CoCu$_{3}$ (space group I4/mmm) by r2SCAN => D(E) averaged from about 0.2 eV below to about 0.2 eV above E$_{F}$ 0.381 states/eV per atom, average band velocity magnitude at E$_{F}$ 6.428 10⁵ m/s, degree of spin polarisation around E$_{F}$ -26.13 %, largest local spin magnetic moment μ$_{spin}$ 1.865 μB, orbital magnetic moment of the most magnetic element 0.069 μB
CaIrSn$_{2}$ (space group Cmcm) by PET-OMat-S (machine-learned potential) => ΔE$_{f}$ -0.58 eV/atom
Hg$_{4}$Mg$_{2}$SeTe$_{5}$ (space group Cm) by r2SCAN => unit-cell parameter a 15.12 Å, b-axis length 4.587 Å, c 12.87 Å, mass density 6.434 g cm⁻³, average nearest-neighbor distance 2.766 Å, conventional unit-cell parameter β 114.9 degrees
FePdS$_{2}$ (space group P-6m2), uniaxial strain ε = -1% along [0001] by PBEsol+DMFT => largest paramagnetic-state d-shell local moment at long times 0.590 μB, largest instantaneous d-shell magnetic moment 1.773 μB, quasiparticle mass renormalization 1.558
Cd$_{7}$ZnSeTe$_{7}$ (space group R3m) by HSE06 => calculated E$_{gap}$ 1.25 eV
SnMoS$_{4}$ (space group I4$_{1}$md) by HSE06 (remark: doubtful) => calculated E$_{gap}$ 0.55 eV
Y$_{6}$Rh$_{2}$Al$_{5}$SnGe$_{4}$ (space group Amm2) by PBEsol => mean atomic volume 19.5 Å³ per atom
W$_{6}$PtRh (space group P4/mmm), uniaxial strain ε = -1% along [001] by PBEsol => calculated E$_{gap}$ 0.00 eV
TaNb3As4Se4 (space group C2), at 10 GPa by r2SCAN => distance from Nb to its farthest first-shell neighbor 2.958 Å, volumetric change -7.028 %
Bi2Te3-type In2Te3 (space group R-3m), at 2 GPa by PBEsol+D3(BJ) => D(E) averaged from about 0.2 eV below to about 0.2 eV above E$_{F}$ 0.273 states/eV per atom
SrPd$_{5}$Ge$_{2}$ (space group Immm) by r2SCAN => D(E) averaged from about 0.2 eV below to about 0.2 eV above E$_{F}$ 0.403 states/eV per atom
LaYO$_{3}$ (lanthanum yttriate) (space group Imma) by r2SCAN => m$_{e}$* 0.84 m_e
GeCl$_{3}$ (space group R-3) by rev-vdW-DF2 => m$_{e}$* 1.43 m_e
In$_{6}$MoO$_{12}$ (space group R-3) by r2SCAN (remark: doubtful) => m$_{e}$* 2.43 m_e
Ta$_{4}$Mn (space group I4/m) by PBEsol+DMFT => calculated E$_{gap}$ 0.00 eV
La$_{3}$B$_{2}$C$_{2}$O$_{2}$ (space group C2/m) by TM => D(E) averaged from about 0.2 eV below to about 0.2 eV above E$_{F}$ 0.276 states/eV per atom
CsVCl$_{6}$ (space group F-43m) by PBEsol => calculated lowest direct band-gap energy E$_{dir}$ 0.910 eV
LiMgAu$_{8}$Zn$_{2}$Ga$_{4}$ (space group I4/mmm) by PBEsol => calculated E$_{gap}$ 0.00 eV
In6Al2Sb3As5 (space group R3m), at 2 GPa by r2SCAN => volumetric change -3.345 %
Cu$_{4}$PdSn (space group C2) by r2SCAN => mass density 9.697 g cm⁻³, average nearest-neighbor distance 2.630 Å, unit-cell parameter a 8.013 Å, b-axis length 4.688 Å, c 5.091 Å, conventional unit-cell parameter β 120.9 degrees
YBiO4 (space group I41/amd), -0.8% biaxial strain in the (001) plane by r2SCAN => mean atomic volume 15.4 Å³ per atom
Sb$_{3}$Se$_{3}$O (space group P6$_{3}$/m) by MACE-MPA-0 (machine-learned potential) => mean atomic volume 26.9 Å³ per atom
Pt$_{4}$Cu$_{3}$AgPb$_{8}$ (space group P-3m1) by r2SCAN => mass density 12.75 g cm⁻³, average nearest-neighbor distance 2.758 Å, unit-cell parameter a 8.738 Å, c 5.391 Å, mean bond length between the Pb site and its 6 nearest neighbours 2.861 Å
C$_{4}$H$_{9}$P$_{7}$ (space group P2$_{1}$/m) by MS0 (remark: doubtful: it includes the strain energy of another functional's geometry) => ΔE$_{f}$ 0.15 eV/atom